## Rb2K2I in P-3m1
r²SCAN+rVV10, from the Fermi surface results
direction-averaged plasma frequency: 2.82 eV

## Sc5Pt2 in No. 15
r²SCAN, from the Fermi surface results
direction-averaged plasma frequency: 1.81 eV

## CaPd5 in No. 191
r²SCAN+rVV10, from the Fermi surface results
direction-averaged plasma frequency: 4.99 eV

## Hg3AsF6 in No. 71
r²SCAN, from the Fermi surface results
direction-averaged plasma frequency: 3.60 eV

## YIrC in No. 47
r²SCAN+rVV10, from the Fermi surface results
direction-averaged plasma frequency: 4.65 eV

## Zr3Pd in P4/mmm
PBE, from the Fermi surface results
direction-averaged plasma frequency: 4.00 eV

## V3GeN in No. 63
r²SCAN, from the Fermi surface results
direction-averaged plasma frequency: 3.50 eV

## CdGa6Al in No. 6
r²SCAN+rVV10, from the Fermi surface results
direction-averaged plasma frequency: 4.59 eV

## Cu3S8 in No. 148
r²SCAN, from the Fermi surface results
direction-averaged plasma frequency: 4.16 eV

## Zr5ZnSb3 in No. 193
r²SCAN, from the Fermi surface results
direction-averaged plasma frequency: 2.46 eV

## YCuGe in No. 194
r²SCAN, from the Fermi surface results
direction-averaged plasma frequency: 2.65 eV

## CaPtGe2 in Cmcm
r²SCAN+rVV10, from the Fermi surface results
direction-averaged plasma frequency: 3.79 eV

## LiAg2Ga in No. 225
r²SCAN, from the Fermi surface results
direction-averaged plasma frequency: 8.56 eV

## PtTe in R-3m
r²SCAN, from the Fermi surface results
direction-averaged plasma frequency: 4.70 eV

## YCoGa5 in No. 123
r²SCAN, from the Fermi surface results
direction-averaged plasma frequency: 4.79 eV

## LaCu2 in P6/mmm
r²SCAN+rVV10, from the Fermi surface results
direction-averaged plasma frequency: 5.34 eV